At the r2SCAN+rVV10 level, In2Sb2Te5 in R-3m shows a shear modulus G of 16 GPa and a Young's modulus of elasticity of 39 GPa.
According to r²SCAN, orthorhombic Be4Ti2O7 in No. 36 has a calculated density of 3.60 g/cm³, an energy above the convex hull of competing phases of 175 meV atom⁻¹ and a cohesion energy of 6.29 eV atom⁻¹.
According to strained cells' levels (r2SCAN, without spin-orbit coupling), CsNa2Sn3Sb3 in P3m1 (temperature: 600, bands: hse06, carriers: electrons, doping: 19) has an electron deformation potential of 1.5 eV.
According to r2SCAN+rVV10, triclinic NaC4 in No. 2 has a calculated density of 1.59 g/cm³, an energy above the convex hull of competing phases of 11 meV atom⁻¹, a cohesion energy of 6.38 eV atom⁻¹ and a density of states at the Fermi energy of 0.16 per eV per atom.
According to HSE06, tetragonal ordered Ge0.75Si0.25S2 in No. 115 has a calculated bandgap energy of 2.43 eV.
At the r²SCAN level, orthorhombic PaRuGe in No. 63 shows a shear modulus G of 61 GPa and a Young's modulus of elasticity of 164 GPa.
According to r²SCAN, the (331) cubic Ta3Ru surface in No. 225 has a work function φ of 4.36 eV.
According to r²SCAN, hexagonal ZnBe2Te3 in No. 186 has a bulk elastic modulus of 55 GPa.
According to GGA-PBEsol, cubic Ni2HgIn in No. 225 has a total magnetic moment per atom of 0.00 μB per atom.
According to r2SCAN+rVV10, Cd3Zn5Br16 in C2 has a calculated density of 4.47 g/cm³, an energy above the convex hull of competing phases of 36 meV atom⁻¹ and a cohesion energy of 2.49 eV atom⁻¹.
According to r²SCAN, hexagonal Ti6Si2B in No. 189 has a current spin polarisation (positive for majority spin) of 0.00 %, a smallest principal plasma frequency of 1.86 eV, a maximum directional plasma frequency ωp,max of 4.47 eV, a resistivity × mean free path (ρλ) of 17.6 10⁻¹⁶ Ω m², a minimum ρλ over the transport axes of 8.0 10⁻¹⁶ Ω m² and a resistivity times electron mean free path along the axis where the product is largest of 44.0 10⁻¹⁶ Ω m².
According to r2SCAN+rVV10, MgSb2S4 in R-3m (remark: without LO-TO splitting) has an ω_max(Γ) of 310 cm⁻¹.
At the a photodiode's simulation (drift-diffusion, with HSE06's gap and carriers and r2SCAN's spectrum) level, tetragonal MgSnSb2 in No. 122 (wavelength: 850, thickness: 1000, diameter: 20, bias: 1, gap: HSE06, bands: hse06) shows a bandwidth (BW) as a photodiode of 46.12 GHz, a QE at 850 nm of 100 %, an efficiency-bandwidth product of 45.97 GHz and a saturation photocurrent density of 3644.2 A/cm².
At the r²SCAN level, Mg2PbN in Cmcm shows an atomic volume of 18.5 Å^3/atom.
At the r²SCAN level, cubic Cs4CdGa12Sb6P4 in No. 217 shows an atomic volume of 25.6 Å^3/atom.
According to r²SCAN, the (331) cubic PtInGa surface in No. 216 has a surface energy σ of 0.96 J m⁻².
At the HSE06 level, rhombohedral RuBO3 in No. 167 (temperature: 300) (remark: without scattering by spins) shows a HSE06 BTE lattice thermal conductivity κL in the best-conducting direction at 300 K of 56.37 W/(m K), a Tr(κL)/3 of the isotope-pure crystal at 300 K from the phonon Boltzmann equation with HSE06 of 57.82 W/(m K), a 300 K lattice thermal conductivity (LTC) along a from the Peierls–Boltzmann equation using HSE06 of 56.37 W/(m K), a HSE06 phonon thermal conductivity in the b direction at 300 K from Boltzmann transport theory of 56.37 W/(m K) and a HSE06 κph(300 K) along the crystallographic c axis from the Peierls–Boltzmann equation of 50.56 W/(m K).
At the r2SCAN+rVV10 level, cubic trifluorosulfonium tetrafluoroborate in No. 198 shows a calculated density of 1.74 g/cm³, an energy above the convex hull of competing phases of 35 meV atom⁻¹ and a cohesion energy of 4.05 eV atom⁻¹.
According to r²SCAN, tetragonal GdYH2O2 in No. 115 has a shear modulus G of 77 GPa and a Young's modulus of elasticity of 193 GPa.
At the r²SCAN level, the (103) tetragonal Ta3Tc surface in No. 129 shows a work function φ of 4.30 eV.
According to r²SCAN, La2NdTe3 in P-62m has a lowest plasma energy Ep over electric-field directions of 1.77 eV, a second-highest principal plasma energy divided by the highest of 0.90, a solar absorptance αs (flat surface) of 69 %, a visible light transmittance of a film 10 nm thick of 65 %, a quasi-static Q_LSPR (−ε1/ε2) at 633 nm of 0.00 and a R(633 nm) of 25 %.
According to r²SCAN, monoclinic Sr2Pb in No. 12 has a shear modulus G of 14 GPa and a Young's modulus of elasticity of 35 GPa.
At the r²SCAN level, LaRu2RhB2 in Cmmm shows a shear modulus G of 109 GPa and a Young's modulus of elasticity of 279 GPa.
According to HSE06, In5Ta5O4(CN2)F20 in P4mm has a calculated bandgap energy of 4.12 eV.